DFT results

Q: What does HSE06 on r2SCAN geometries give for a Ga atom (neighbours O at 1.79, 1.86 and 1.93 Å; H at 1.63 Å; nearest metal Ga at 3.28 Å; 1.63 Å from the defect) at an O vacancy holding one H (charge 0; as H on metal; the missing O was bonded to 2 Ga and 1 Zn; nearest metals Zn at 1.8 Å, Ga at 1.9 Å, Ga at 1.9 Å, Zn at 3.2 Å and In at 3.3 Å) in amorphous InGaZnO4 (remark: a learned potential made the glass; it may ionize in a larger cell; this form is never the stable one in HSE06)?
A: The s-like net spin within the atom's PAW radius is 0.004 electrons, the p-projected spin density integrated over the atomic PAW sphere is 0.009 electrons and the atomic d spin population ρ$_{d}$ within the PAW radius is 0.004 electrons.

Task: estimate the HSE06 on r2SCAN geometries result for a Ga atom (neighbours O at 1.83, 1.84 and 1.91 Å; H at 1.58 Å; nearest metal Ga at 3.04 Å; 1.58 Å from the defect) at an O vacancy holding one H (charge 0; as H on metal; the missing O was bonded to 3 Ga; nearest metals Ga at 2.2 Å, Ga at 2.4 Å, Ga at 2.6 Å, Ga at 3.1 Å and Ga at 3.3 Å) in amorphous-phase Ga$_{2}$O$_{3}$ (remark: a learned potential made the glass; this form is never the stable one in HSE06).
Answer: s-like net spin within the atom's PAW radius 0.001 electrons, p-projected spin density integrated over the atomic PAW sphere 0.008 electrons and atomic d spin population ρ$_{d}$ within the PAW radius 0.000 electrons

Task: estimate the DFT (r2SCAN) result for an In atom (neighbours O at 2.14, 2.17, 2.17, 2.23, 2.30 and 2.35 Å; nearest metal Zn at 3.06 Å; 4.6 Å from the defect) at an O vacancy (charge +1; the missing O was bonded to 1 In and 3 Zn; nearest metals Zn at 1.9 Å, Zn at 1.9 Å, Zn at 2.5 Å, In at 2.6 Å and In at 3.3 Å) in amorphous In-Zn-O with In:Zn = 1:3 (remark: a learned potential made the glass; it may ionize in a larger cell; this form is never the stable one in HSE06).
Answer: s-like net spin within the atom's PAW radius 0.003 electrons, p-projected spin density integrated over the atomic PAW sphere 0.000 electrons and atomic d spin population ρ$_{d}$ within the PAW radius 0.000 electrons

Q: What does LAK on r2SCAN geometries give for an O atom (neighbours Ga at 1.92 Å (which has 4 O), Ga at 1.94 Å (4 O), In at 2.34 Å (5 O), In at 2.38 Å (6 O); 3.14 Å from the defect) at an O vacancy holding two H (charge +1; as H2; the missing O was bonded to 1 In, 1 Ga and 1 Zn; nearest metals Ga at 2.0 Å, Zn at 2.0 Å, In at 2.9 Å, Ga at 3.1 Å and Ga at 3.2 Å) in amorphous multicomponent oxide with In, Ga and Zn cations in a mole ratio of 1:2:1 (remark: a learned potential made the glass; this form is never the stable one in HSE06)?
A: The s-like net spin within the atom's PAW radius is 0.004 electrons and the p-projected spin density integrated over the atomic PAW sphere is 0.047 electrons.

Task: estimate the LAK on r2SCAN geometries result for a Ga atom (neighbours O at 1.82, 1.82, 1.86 and 1.88 Å; nearest metal Ga at 2.99 Å; 4.59 Å from the defect) at an O vacancy (charge +1; the missing O was bonded to 1 In, 1 Ga and 1 Zn; nearest metals Ga at 1.6 Å, In at 2.0 Å, Zn at 2.4 Å, Zn at 3.2 Å and Zn at 3.3 Å) in amorphous multicomponent oxide with In, Ga and Zn cations in a mole ratio of 1:1:2 (remark: a learned potential made the glass; this form is never the stable one in HSE06).
Answer: s-like net spin within the atom's PAW radius 0.001 electrons, p-projected spin density integrated over the atomic PAW sphere 0.001 electrons and atomic d spin population ρ$_{d}$ within the PAW radius 0.001 electrons

Q: What does DFT (r2SCAN) give for an O atom (neighbours Ga at 1.90 Å (which has 4 O), Zn at 1.96 Å (3 O), Zn at 1.99 Å (3 O), Zn at 2.00 Å (4 O); 2.55 Å from the defect) at an O vacancy (charge +1; the missing O was bonded to 1 Ga and 3 Zn; nearest metals Zn at 1.9 Å, Zn at 1.9 Å, Ga at 2.0 Å, Zn at 2.1 Å and Zn at 3.7 Å) in amorphous Ga-Zn oxide (Ga:Zn = 1:1) (remark: a learned potential made the glass; this form is never the stable one in HSE06)?
A: The s-like net spin within the atom's PAW radius is 0.007 electrons and the p-projected spin density integrated over the atomic PAW sphere is 0.051 electrons.